We ran r2SCAN on a defect pair of a hydrogen interstitial defect and a gallium dopant on a hafnium site in ordered Hf0.5Zr0.5O2 [Pc] (polar orthorhombic phase, Hf and Zr in alternate (001) planes, charge 0, C1 symmetry, local vibrational mode: the highest of 2, mainly a stretch of O-H) and found that its fraction of the mode's kinetic energy localized on the defect's H atom is 0.94 and its mode kinetic energy fraction on O at 0.98 Å from the defect's H is 0.06.

We ran DD-PBE0 on interstitial H in amorphous InGaZnO4 of low density (5.24 g/cm³) (168-atom sample no. 4, Fermi level at the conduction band minimum, against ½H2) (remark: a learned potential made the glass; not checked against measurements) and found that its E_f at the most stable site (q = +1) is -0.44 eV, its E_form at the most stable site (q = -1, hydride only for q = -1) is -0.12 eV and its formation energy of the charge -1 defect at its most stable site as an OH group with two electrons trapped alongside is -0.86 eV.

We ran rev-vdW-DF2//r2SCAN+rVV10 on the etch step (*O)3ZrF + H2O(g) → (*O)2ZrF(OH)···*OH (H2O adding across the Zr-O back bond; Zr in place of the reacting Si atom) on α-cristobalite SiO2(101) surface with 4.9 single silanols/nm² (1.63 nm² surface cell) (remark: r2SCAN+rVV10 missed its lab check on barriers) and found that its forward barrier from the adsorbed state is 0.79 eV, its TS energy relative to isolated reactants is -0.18 eV and its activation energy of the reverse reaction is 0.09 eV.

When Sn in place of one Rh atom 0.5 Å below the Si-terminated MnP-type RhSi(011) surface (axes b < a < c, Sn relaxes off the site) is calculated with BEEF-vdW on rescaled rev-vdW-DF2 geometries (remark: the same calculation in rev-vdW-DF2 missed its lab check on pure metals), the substitutional defect formation energy with chemical potentials from solid α-Sn and solid Rh is 1.36 eV.

We ran r2SCAN ΔSCF on r2SCAN+rVV10 geometries on a Si atom (bonded to 2 H and 2 N, and to 2 Ru of the surface) of intact adsorbed SiH2(NMe2)2 on bare RuAl(110) (coverage 1.00 per nm²) (remark: not checked against measurements; at best metastable, as a reacted form is lower) and found that its core-level Si 2p3/2 binding-energy shift (relative to Si bonded to 2 H and 2 N in gaseous SiH2(NMe2)2, after adding the adsorbate-free surface's work function) is -1.60 eV, its initial-state part of the Si 2p3/2 shift (relative to Si bonded to 2 H and 2 N in gaseous SiH2(NMe2)2, after adding the adsorbate-free surface's work function) is 1.09 eV and its final-state (screening) part of the Si 2p3/2 shift (relative to Si bonded to 2 H and 2 N in gaseous SiH2(NMe2)2, after adding the adsorbate-free surface's work function) is -2.69 eV.

We ran ωB97M-V//ωB97X-D3(BJ) on the gas-phase electron-impact dissociative ionization FeBr(CO) + e⁻ → Br⁺ + Fe(CO) + 2e⁻ (remark: not checked against measurements; a ground state's spin is unsure) and found that its 0 K thermochemical threshold energy is 16.07 eV.

When the band of the antisymmetric N-H stretch of weakly hydrogen-bonded NH2 bonded to Si (4 modes per cell) at the reacting site before the step N-H* + Hf(MeCp)2Me(OMe) → N-Hf(MeCp)2(OMe)* + CH4 on (0001)-oriented β-Si3N4 with 6.0 NH2 and 6.0 NH surface species per nm² (cell area 1.5 nm²) is calculated with PBEsol, the average bond length for the stretching mode is 1.023 Å.

When an antimony dopant on a gallium site in corundum-type Ga2O3 (BTE-RTA at 300 K, neutral defect density of 1e20 cm^-3) is calculated with r2SCAN + T-matrix and Boltzmann transport (remark: this method missed its lab check), the frequency up to which the spectral thermal conductivity integrates to 50% of κ_lat is 2.4 THz and the phonon MFP at 50% thermal conductivity accumulation is 67 nm.

We ran scalar-relativistic MP2 on the Rb–Lu pair (neutral atoms, isolated) (lowest-energy state found, with respect to the isolated atoms) (remark: not checked against measurements) and found that its potential energy of interaction with the atoms 0.45 Å apart is 4315.0 eV, its potential energy of interaction with the atoms 0.5 Å apart is 3103.7 eV, its potential energy of interaction with the atoms 0.6 Å apart is 1623.8 eV, its potential energy of interaction with the atoms 0.7 Å apart is 908.3 eV, its potential energy of interaction with the atoms 0.8 Å apart is 544.2 eV and its potential energy of interaction with the atoms 0.9 Å apart is 339.3 eV.

We ran r2SCAN on r2SCAN+rVV10 geometries on a surface Mo atom (bonded to 10 Mo, and to 2 C of the adsorbate; 0.1 Å above the adsorbate-free surface's top heavy atom; one of 2 alike) beside intact adsorbed HfCp2Me2 on bare Mo(110) (coverage 0.89 per nm²) (remark: partly dissociated, with a bond stretched by over 18%; at best metastable, as a reacted form is lower) and found that its initial-state Bader charge of Mo (no core hole) is 0.25 e and its final-state Bader charge of Mo, including the core-hole charge is -0.20 e.

When CH3CHI* on Rh(111) is calculated with optB88-vdW//rev-vdW-DF2 (remark: the same calculation in rev-vdW-DF2 missed its lab check; some starts fell apart, so it may be short-lived), the formation energy relative to CH4(g), HI(g) and H2(g) is 1.96 eV.

We ran r2SCAN on HSE06 geometries on Al on N's site in wurtzite AlN [P63mc] (charge +3, spin 1/2, about C1 symmetry, nucleus: Al with 3 N at 1.79 to 1.94 Å and 1 Al at 2.31 Å, 2.31 Å from the atom with the most spin) (remark: this charge is never the stable one; the isotropic part lacks core polarization) and found that its a_iso(²⁷Al) is 126 MHz and its ²⁷Al dipolar hyperfine coupling b (A_∥ = a_iso + 2b) is 23.3 MHz.

We ran scalar-relativistic CCSD(T) on the V–In pair (neutral atoms, isolated) (lowest-energy state found, with respect to the isolated atoms) (remark: not checked against measurements) and found that its potential energy of interaction with the atoms 0.7 Å apart is 589.6 eV, its potential energy of interaction with the atoms 0.8 Å apart is 356.4 eV, its potential energy of interaction with the atoms 0.9 Å apart is 227.0 eV, its potential energy of interaction with the atoms 1 Å apart is 149.7 eV, its potential energy of interaction with the atoms 1.1 Å apart is 100.8 eV and its potential energy of interaction with the atoms 1.2 Å apart is 68.28 eV.

When Ga on Si's site next to interstitial C in diamond cubic Si [Fd-3m] (charge 0, spin 1/2, about C2v symmetry, nucleus: Ga with 1 C at 1.92 Å and 2 Si at 2.32 Å, part of the defect, 1.92 Å from the atom with the most spin) is calculated with DD-PBE0 on HSE06 geometries, the integrated spin magnetization in the atom's Voronoi volume is 0.001 electrons.

When tetragonal PbTiO3 with a 180° domain wall parallel to (100) (at +2% biaxial strain perpendicular to the polar axis) is calculated with r2SCAN (remark: not checked against measurements; the cell's two walls may interact), the domain wall energy is 232.1 mJ/m² and the domain-wall migration barrier per unit area is 162.3 mJ/m².

When the aqueous cleavage of the Si-N bond of Si(NH2)2F-NHSiH3 (a cluster model of silicon nitride) by acetic acid (extra explicit waters: 3, etchant: 1 M, mechanism: associative) is calculated with LC-ωPBE-D3(BJ)/SMD//B3LYP-D4 (remark: this method missed its lab check; the change with temperature is unreliable; probably overstates the barrier, as another protonated group would leave first; ωB97M-V's Si-N barriers are far below those from measured etch rates), the log10 of the Eyring rate constant per bond (s⁻¹) at 80 °C and 1 M etchant is 5.1.

When polar orthorhombic (Pca21) ZrO2 ((101)-oriented film, ε = +3% (biaxial), monodomain, x1 along the long cell axis, x3 along P referenced to fluorite) is calculated with LDA (remark: not checked against measurements; functionals disagree widely), the e33 piezoelectric coefficient is -2.05 C m⁻².

We ran r2SCAN+rVV10 on rev-vdW-DF2 geometries on one Hf atom on free-standing monolayer 1H-TaS2 with one Ta vacancy (remark: not checked against measurements; leaving the opening costs more; noisy, as this method makes the sheet falsely magnetic) and found that its barrier to cross the sheet from its most stable binding site is 4.13 eV.

When TiSi2 [Fddd] (C54 phase, b < a < c, uniaxial tension along [011], all other stress components relaxed) is calculated with r2SCAN, the length of the most stretched Si–Si bond at 0% tensile strain is 2.519 Å, the length of the most stretched Si–Si bond at 1% tensile strain is 2.537 Å, the length of the most stretched Si–Si bond at 2.5% tensile strain is 2.565 Å, the length of the most stretched Si–Si bond at 5% tensile strain is 2.616 Å, the length of the most stretched Si–Si bond at 7.5% tensile strain is 2.670 Å and the length of the most stretched Si–Si bond at 10% tensile strain is 2.727 Å.

When a Zn atom (neighbours O at 1.95, 1.96, 2.00 and 2.14 Å; H at 1.67 Å; nearest metal Zn at 2.82 Å; 1.67 Å from the defect) at interstitial H (charge 0; as H on metal; nearest metals Zn at 1.7 Å, In at 2.2 Å, Zn at 2.4 Å, Zn at 2.6 Å and Zn at 3.2 Å) in a-InGaZnO (In:Ga:Zn = 1:1:2) is calculated with LAK on r2SCAN geometries (remark: a learned potential made the glass; the structure isn't a minimum in HSE06; this form is never the stable one in HSE06), the site-projected s spin magnetisation (PAW sphere) is -0.011 electrons, the p-orbital spin population in the atom's PAW sphere is -0.001 electrons and the spin-up minus spin-down d occupation in the atom's PAW sphere is 0.109 electrons.

When the [In(C3H2O4)2(H2O)2]⁻ anion in water (octahedral, singlet, ligand bound by 4 carboxyl O; ligand, in any protonation state: malonate) is calculated with B3LYP-D4/C-PCM with 12 explicit outer waters, the In–O(ligand carboxyl) bond distance (mean) is 2.161 Å, the average In–O_w bond distance is 2.196 Å, the number of hydrogen bonds donated to outer-sphere water molecules is 4 and the no. of H-bonds accepted from outer H₂O is 7.

We ran r2SCAN with HSE06 band edges on a chromium interstitial defect in normal spinel MgAl2O4 (remark: a lower state may be missing; the carriers may be the host's own; a charge may not be stable) and found that its highest thermodynamically stable charge state is 4 e.

We ran r2SCAN ΔSCF on a Zn atom (neighbours O at 1.88, 1.95, 1.97 and 2.00 Å; nearest metal In at 3.03 Å) in amorphous In-Ga-Zn oxide (In:Ga:Zn = 2:1:1) (defect-free, quenched sample 4) (remark: not checked against measurements; a learned potential made the glass) and found that its Zn 2p chemical shift in binding energy, referenced to the average of all Zn sites in the defect-free film is -0.47 eV.

When the band of the Hf-O stretch of O bonded to Ge and Hf (mixed with the Ge-O stretch of O bonded to Ge and Hf; one mode per cell) at the reacting site after the step O-H* + HfCl4 → O-HfCl3* + HCl on Ge(100)-(2×1), with one OH and one H on each dimer, and every OH on the same side of the row (1.3 nm² cell) is calculated with PBEsol (remark: not checked against measurements; the product may have lower forms; rough, from few k-points), the infrared band strength per cell, summed over the two in-plane axes is 570 km/mol.